Computed values

[r2SCAN+rVV10] PtGeS3 (space group C2/m): mean Bader charge on platinum atoms = 0.28 e, mean Bader charge on germanium atoms = 1.37 e, mean Bader charge on sulfur atoms = -0.55 e
[DFT (r2SCAN)] Sr2RuNbO6 (space group I4/m): net magnetic moment μ = 0.10 Bohr magnetons per atom
[DFT (r2SCAN)] monoclinic AgCu3 (space group C2/m, No. 12): principal component of the electric field gradient at the silver site = 1.22 ×10²¹ V/m², EFG asymmetry parameter η at the Ag site = 0.60
[DFT (r2SCAN)] Pd2CuAu (space group R3m): (ρλ)_max (worst transport axis) = 16.1 ×10⁻¹⁶ Ω m²
[r2SCAN+rVV10] monoclinic EuRbGeS4 (space group P2_1, No. 4): Rb 4p electron count per atom (filled states) = 6.0, DOS-weighted average of E − E_F over occupied Rb 4p states = -10.01 eV, Eu 5d electron count per atom (filled states) = 1.7, Eu 4f electron count per atom (filled states) = 6.4, DOS-weighted average of E − E_F over occupied Eu 4f states = -1.06 eV, Ge 4s electron count per atom (filled states) = 1.1
[r2SCAN+rVV10] triclinic C5H16Cl2O9P2Zn (space group P-1, No. 2): calculated E_g (direct) = 5.09 eV
[DFT (r2SCAN)] tetragonal NbFeN (space group P4/nmm, No. 129): mean Bader charge on iron atoms = -0.03 e, mean Bader charge on niobium atoms = 1.72 e, mean Bader charge on nitrogen atoms = -1.69 e
[DFT (r2SCAN)] hexagonal Rh3Ta4 (space group P6/mmm, No. 191): DOS(E_F) = 0.67 per eV per atom
[DFT (r2SCAN)] monoclinic LiP4N7 (space group C2/c, No. 15): CBM effective mass = 0.75 m0
[DFT (r2SCAN)] hexagonal AuTi4SbN2 (space group P-6m2, No. 187): absorptive part of the interband relative permittivity at 3 eV = 10, absorptive part of the interband relative permittivity at 5 eV = 11
[DFT (r2SCAN)] Y4NiCu3 (space group Pm): plasma frequency = 2.80 eV, rms Fermi velocity ⟨v_F²⟩^(1/2) = 3.33 ×10⁵ m/s, ρ·λ = 22.9 ×10⁻¹⁶ Ω m², ħω_p,min = 2.68 eV, largest principal value of ω_p = 2.87 eV, ρ × λ (best axis) = 21.1 ×10⁻¹⁶ Ω m²
[DFT (r2SCAN)] hexagonal Hf2GeSb (space group P6_3/mmc, No. 194): absorptive part of the interband relative permittivity at 0.5 eV = 11, absorptive part of the interband relative permittivity at 0.75 eV = 10, absorptive part of the interband relative permittivity at 1 eV = 13, absorptive part of the interband relative permittivity at 1.25 eV = 14, absorptive part of the interband relative permittivity at 1.5 eV = 14, absorptive part of the interband relative permittivity at 2 eV = 19
[r2SCAN+rVV10] Fr4AmO4 (space group C2/m): fully spin-polarised energy range at the top of the valence band = 1.79 eV, energy of the other spin channel's band edge above the conduction band minimum = 0.25 eV
[hybrid DFT (HSE06)] monoclinic V2CaO2F8 (space group C2/m, No. 12): calculated E_gap = 5.25 eV
[r2SCAN+rVV10] orthorhombic C14H16O2Pd (space group C222_1, No. 20): c-axis hole effective mass = 2.9 m0, effective hole mass parallel to b = 22 m0
[DFT (r2SCAN)] orthorhombic Ru4Er3Si12 (space group Cmce, No. 64): 44 component of the elastic stiffness tensor in Voigt notation = 97.7 GPa, 55 component of the elastic stiffness tensor in Voigt notation = 97.6 GPa, 66 component of the elastic stiffness tensor in Voigt notation = 94.8 GPa
[DFT (r2SCAN)] tetragonal CuBaGe3 (space group I4mm, No. 107): d_NN(Cu–Ge) = 2.52 angstrom, d_NN(Ba–Ge) = 3.41 angstrom
[DFT (r2SCAN)] monoclinic InNi2Mg8 (space group C2/m, No. 12): size of the In NMR quadrupolar coupling C_Q = 136 MHz, position of the highest-frequency peak in the indium NQR spectrum = 21.1 MHz
[r2SCAN+rVV10] tetragonal AgTeSe2 (space group P4/mmm, No. 123): colour parameter L* = 95, CIELAB a* = -1, CIELAB b* = 4, CIELAB chroma C* = 5
[DFT (r2SCAN)] WPt (space group Pmma): principal component of the electric field gradient at the tungsten site = -14.1 ×10²¹ V/m², EFG asymmetry parameter η at the W site = 0.03
[DFT (r2SCAN)] orthorhombic Pd2NiSc5 (space group Pbam, No. 55): spectral width of the indefinite-permittivity range = 0.00 eV, average interband ε₂ between 800 and 2500 nm = 36
[hybrid DFT (HSE06)] orthorhombic PtK2FrO2 (space group Pnnm, No. 58): calculated E_g (direct) = 1.64 eV
[DFT (r2SCAN)] TmPd2In (space group Fm-3m): colour parameter L* = 80, CIELAB a* = 3, CIELAB b* = 37, CIELAB chroma C* = 37
[DFT (r2SCAN)] ScAu4ZnAl2 (space group R-3m): mean Bader charge on scandium atoms = 1.65 e, mean Bader charge on gold atoms = -1.41 e, mean Bader charge on zinc atoms = 0.63 e, mean Bader charge on aluminum atoms = 1.68 e